Computed values

a Ga vacancy with added 3 H near the interface of amorphous SiO2 on amorphous InGaZnO4 (model 2) (2.4 Å into the amorphous InGaZnO4 from interface 1) was studied in DFT-r2SCAN (remark: one site in one model; includes a wider rearrangement of the stack; an unsure charge correction; not checked against measurements), where its binding energy (positive if bound) relative to 3 separate atoms of interstitial H 5.0 Å into the amorphous InGaZnO4 (Fermi level at the VBM of amorphous InGaZnO4) equals -0.15 eV.